{"compound": "monoclinic BiO2 (001) with a hexagonal BeO (11-20) overlayer", "method": "r2SCAN+rVV10", "interface separation energy [J/m^2]": 1.11, "shortest distance across the interface [Å]": 1.63, "interface dipole barrier [eV]": 0.166}
{"compound": "Pd (111) coating on CaMoO4 (001)", "method": "r2SCAN+rVV10", "remark": "this method failed a lab check: a work of adhesion's change between two substrates", "work of interfacial separation per unit area [J/m^2]": 0.830, "work of adhesion W_ad (at most 2γ_metal) [J/m^2]": 0.829, "angle of contact [degrees]": 124}
{"compound": "tetragonal CuGaTe2 (103) with an orthorhombic Fe3Al2Si4 (001) overlayer", "method": "r2SCAN+rVV10", "remark": "this method failed a lab check: work of separation", "interface separation energy [J/m^2]": 2.13}
{"compound": "Fm-3m Cu(110) on P42/nmc ZrO2(100), fit 3", "method": "r2SCAN+rVV10", "remark": "this method failed a lab check: work of separation", "interface separation energy [J/m^2]": 1.89}
{"compound": "perovskite SrBiO3 (010) with an orthorhombic PbZrO3 (100) overlayer", "method": "r2SCAN+rVV10", "interface separation energy [J/m^2]": 0.900, "shortest distance across the interface [Å]": 2.09, "interface dipole barrier [eV]": 0.677}
{"compound": "hexagonal MgTe (10-10) with a monoclinic In6S7 (001) overlayer", "method": "r2SCAN+rVV10", "interface separation energy [J/m^2]": 0.312, "shortest distance across the interface [Å]": 2.57, "interface dipole barrier [eV]": -0.379}
{"compound": "P42/mnm Bi2MgO6(100) on P21 HfZrO4(001) [ferroelectric hafnia (100)]", "method": "r2SCAN+rVV10", "interface separation energy [J/m^2]": 1.84, "shortest distance across the interface [Å]": 2.10, "interface dipole barrier [eV]": -1.59}
{"compound": "rhombohedral Ga2O3 (0001) with a hexagonal WSe2 (0001) overlayer", "method": "r2SCAN+rVV10", "interface separation energy [J/m^2]": 0.455, "shortest distance across the interface [Å]": 2.90, "interface dipole barrier [eV]": -0.740}
{"compound": "cubic AlAs (100) with an orthorhombic BaTiO3 (100) overlayer, coincidence cell 2", "method": "r2SCAN+rVV10", "interface separation energy [J/m^2]": 1.77, "shortest distance across the interface [Å]": 1.75, "interface dipole barrier [eV]": -0.655}
{"compound": "I4/mmm In(001) on P63/mmc Pt2Si3(10-10), fit 3", "method": "r2SCAN+rVV10", "interface separation energy [J/m^2]": 1.47, "shortest distance across the interface [Å]": 2.61, "contact potential difference (CPD) [eV]": -0.916}
{"compound": "trigonal BaZnO2 (10-10) with a tetragonal GeO2 (100) overlayer, coincidence cell 2", "method": "r2SCAN+rVV10", "interface separation energy [J/m^2]": 0.920, "shortest distance across the interface [Å]": 1.80, "interface dipole barrier [eV]": 0.921}
{"compound": "cubic PbS (110) with a tetragonal CuGaSe2 (101) overlayer", "method": "r2SCAN+rVV10", "interface separation energy [J/m^2]": 0.686, "shortest distance across the interface [Å]": 2.28, "interface dipole barrier [eV]": 1.10}